Simulation summary

HSE03+SOC gives disilicon carbide [I4̄m2] (with the lattice vectors of Ge₂C) a theoretical smallest direct gap of 0.692 eV. PBEsol predicts that PdCo₂Mn [P4mm] (at 3 GPa) (remark: without LO-TO splitting) has a maximum zone-center phonon frequency (no LO-TO splitting) of 275 1/cm.